Computed values

- Y2ScInN4 (Cmmm), -2.4% biaxial strain in the (001) plane: r2SCAN energy relative to the unstrained cell 19.71 meV/atom, mean in-plane stress, positive in tension -10.13 GPa
- Cs<sub>2</sub>PoI<sub>6</sub> (I4/m, tetragonal), biaxially strained by +3% in the (001) plane: BLYP+D3 (remark: doubtful) energy relative to the unstrained cell 6.060 meV/atom, mean in-plane stress, positive in tension 0.589 GPa